Computed values

HSE06 on r2SCAN geometries gives the 78 O atoms in a-Ga-Zn-O (cation ratio Ga:Zn = 1:5) (no defects, quench #5) (remark: such values missed their lab check; a learned potential made the glass) a mean size of the quadrupole coupling C_Q of ¹⁷O (over all) of 3.20 MHz, a mean size of the quadrupole coupling C_Q of ¹⁷O (over the 22 bonded to 3 metals) of 4.65 MHz and a mean size of the quadrupole coupling C_Q of ¹⁷O (over the 54 bonded to 4 metals) of 2.63 MHz. r²SCAN predicts that the 98 O atoms in amorphous In-Ga-Zn oxide (In:Ga:Zn = 3:1:1) (defect-free, quenched sample 6) (remark: such values missed their lab check; a learned potential made the glass) has a mean size of the quadrupole coupling C_Q of ¹⁷O (over all) of 3.36 MHz, a mean size of the quadrupole coupling C_Q of ¹⁷O (over the 43 bonded to 3 metals) of 4.65 MHz and a mean size of the quadrupole coupling C_Q of ¹⁷O (over the 55 bonded to 4 metals) of 2.36 MHz. HSE06 on r2SCAN geometries gives the 102 O atoms in a-In–Ga–Zn–O with cation ratio In:Ga:Zn = 2:3:1 (no defects, quench #8) (remark: such values missed their lab check; a learned potential made the glass) a mean size of the quadrupole coupling C_Q of ¹⁷O (over all) of 4.39 MHz, a mean size of the quadrupole coupling C_Q of ¹⁷O (over the 63 bonded to 3 metals) of 5.22 MHz and a mean size of the quadrupole coupling C_Q of ¹⁷O (over the 39 bonded to 4 metals) of 3.05 MHz.